With r²SCAN, we obtain for CdTaScAs [Pmmn] an average volume per atom of 20.6 Å³ per atom. Calculations on Ti2VMoSe8 [P2/m] with rev-vdW-DF2 yield an electronic density of states near the Fermi level (within about 0.4 eV) of 0.594 states/eV per atom, a spin polarisation of the electronic states near the Fermi level of 10.62 % and a largest single-site spin moment (m_max) of 0.601 μ_B. With PET-OMAD-S (machine-learned potential), we obtain for Sn2In3Cu3 [P4mm] a formation energy from the elements of 0.11 eV per atom. Calculations on CoMnVSc [P4mm] with GGA-PBEsol yield a formation energy from the elements of -0.18 eV per atom.